Calculated properties

Q: What does r²SCAN shifted to the HSE06 gap give for CsNa2CuO2 [Pnnm]?
A: The refractive index in the long-wavelength limit is 1.82, the clamped-ion dielectric permittivity ε(∞) is 3.31, the refractive index at a wavelength of 589 nm is 1.88, the double refraction at long wavelengths is 0.028, the birefringence Δn at 589 nm is 0.029 and the constringence is 18.